Calculations on an O atom (bonded to 2 In and 1 Zn; to 2 In and 2 Zn without the defect; 2.71 Å from the defect) at an O vacancy holding one H (charge +1; as H on metal; the missing O was bonded to 2 In and 2 Zn; nearest metals In at 2.0 Å, Zn at 2.2 Å, In at 2.3 Å, Zn at 2.6 Å and In at 3.4 Å) in a-InGaZnO (In:Ga:Zn = 4:2:3) with LAK on r2SCAN geometries (remark: such values missed their lab check; a learned potential made the glass) yield a quadrupole coupling C_Q of ¹⁷O of 3.77 MHz.
With HSE06 on r2SCAN+rVV10 geometries, we obtain for a substrate-free HfO2 film 6 cation layers thick, cut parallel to the (010) plane of the monoclinic P21/c crystal (with 2 H2O taken up on each face per 26 Å² cell) (remark: this method missed its lab check; sensitive to the arrangement of H; the k-mesh can miss a band edge) an ionisation energy (from the bulk band edge, mean of both faces) of 6.69 eV.